We ran r2SCAN on the orthorhombic Ni4GeB (100) surface [Pnma] (no spin) and found that its surface energy per unit area is 2.0 J/m². We ran r2SCAN on the (221) surface of Pd3Pb [Pm-3m] and found that its surface energy per unit area is 1.2 J/m².